Calculated properties

formula, space group, system, functional, remark, result, observed
Sn2GeSiO8, P-1, -, DFT-PBEsol, -, volume 10.3 Å³ per atom, -
MgI2O6, P3, "neutral vacancy on the O sublattice (next to 1 I and 1 Mg), 27-atom supercell, referenced to the pure elements", vdW-DF-cx, doubtful: it includes the strain energy of another functional's geometry, defect formation energy 1.46 eV, -
cubic cadmium(II) telluride(110) slab, F-43m, d_slab = 11.5 Å, HSE06@PBE, -, calculated smallest direct gap 2.043 eV, bulk CdTe (F-43m): band gap 1.45 eV (298 K)
ZrSSe, -, "neutral vacancy on the Se sublattice in a sheet, calculated in a cell of 36 atoms", HSEsol, -, calculated widest gap near the Fermi level 1.526 eV; calculated gap between filled and empty levels 0.147 eV; net spin moment of the cell 0.000 μB; largest spin moment on one atom 0.000 μB, -
silver gallium ditelluride(110) slab, I-42d, d_slab = 4.5 Å, DFT-HSE06, -, calculated band gap 2.61 eV, "bulk AgGaTe2 (chalcopyrite, I-42d): band gap 1.32 eV (300 K)"
MgZnO2(100) slab, Pmn21, d_slab = 4.9 Å, DFT-PBEsol, -, surface energy 1.28 J/m², -
MgAl2TiN4, P-6m2, -, PET-OMAD-S (machine-learned potential), -, volume 10.8 Å³ per atom, -
MgV2O6, C2/m, "(010) surface, 3.5 Å film", PBE+U, -, electron affinity 4.48 eV, -
WRuN2, P3m1, "neutral C in an interstitial position, 32-atom supercell, referenced to the pure elements", DFT-PBE, -, defect formation energy 4.98 eV, -
Ge7Si, P3m1, "In substituting for Si, 1 in 4", DFT (LDA), -, calculated gap between filled and empty levels 0.000 eV, -
AuAlSn2, P-3m1, "(11-20) surface, 6.8 Å film", DFT-PBEsol, -, mean distance to the nearest neighbour 2.713 Å; distance between the film's outermost nuclei 4.765 Å; shortest distance between two atoms 2.582 Å, -
WMo2(10-10) slab, P-3m1, d_slab = 15.3 Å, DFT-r2SCAN, -, work function 4.07 eV, -
L12 Pd3Fe(111) slab, -, d_slab = 11.0 Å, DFT-r2SCAN, -, work function 4.95 eV, -
ZrTe2, P-3m1, -, DFT (LDA), -, density of states within about 0.2 eV of the Fermi level 0.344 states/eV per atom; mean Fermi velocity 5.430 10⁵ m/s, -
BiSeCl, Pnma, -, MS2, -, calculated smallest direct gap 1.789 eV, -
SnPtSe4, C2/m, "freestanding sheet, 1 monolayer", PBE+D3(BJ), -, cleavage energy 0.43 J/m², -
molybdenum mononitride, P63/mmc, "Nb at the Mo position (site 1 of 2), biaxial ε∥ = -0.8% on (0001), doping level 1/16", DFT-r2SCAN, -, substitution energy -1.76 eV, -
2H-WSSe, -, "freestanding sheet, 1 monolayer", r2SCAN+D3(BJ), -, mean electron mass 0.33 electron masses, -
α-tin(II) selenide, -, "freestanding sheet, number of layers: 2", rev-vdW-DF2, -, mean distance to the nearest neighbour 2.745 Å; height between the outermost atoms 8.745 Å; mean spacing of the layers 5.832 Å, -
RuCuAl2, Cmme, -, DFT (LDA), doubtful: it includes the strain energy of another functional's geometry, energy of formation -0.47 eV per atom, -
Sr4Se3S, Pm-3m, -, DFT-PBEsol, -, static permittivity 12.0, -
collapsed tetragonal calcium iron arsenide, -, "neutral vacancy on the Ca sublattice, calculated in a cell of 25 atoms", DFT-PBEsol, -, mean outward shift of the defect site's first shell of neighbours 0.003 Å; largest shift of a host atom 0.044 Å, -
PbSnO2, P4mm, "freestanding sheet, 1 monolayer", rev-vdW-DF2, -, cleavage energy 0.44 J/m², -
tantalum(IV) sulfide, -, "neutral vacancy on the Ta sublattice in a sheet, calculated in a cell of 36 atoms", DFT-PBEsol, -, density of states within about 0.4 eV of the Fermi level 0.367 states/eV per atom, -